optB88-vdW on rev-vdW-DF2 geometries predicts that an ordered monolayer of the phosphonic acid C8H19O3P (R-PO(OH)2 → RPO3H* + H*, R = octyl, H* on a surface anion) on adsorbate-free α-Al2O3(0001) (2.56 × 10¹⁴ molecules/cm², 1 per cell) (remark: not checked against measurements; protons moved, so the layer isn't quite the equation's product; includes a rearrangement of the surface) has a reaction energy per molecule (from the uncoated surface and the gas, negative if favourable) of -5.20 eV.

optB88-vdW//r2SCAN+rVV10 predicts that Si2Cl6 adsorbed on methylated a-SiO2 (SiOCH model) with 2.8 Si-CH3 and 1.4 OH per nm² (surface cell area 1.45 nm²) (remark: not checked against measurements; one patch of a glass that a learned potential made; the slab may have a lower form) has a molecular adsorption energy (negative if bound) of -0.74 eV.

ωB97X-D3(BJ) gives gaseous AlMe2(OMe)⁺ (doublet, cation of: methoxodimethylaluminium) a highest Hirshfeld spin population on one methyl ligand of 0.68 and a Hirshfeld spin population on the methoxo ligand of 0.05.

RPBE//rev-vdW-DF2 predicts that MoP (P-6m2) (remark: not checked against measurements) has a harmonic enthalpy of formation at 298 K (from solid Mo and black phosphorus) of -0.655 eV/atom.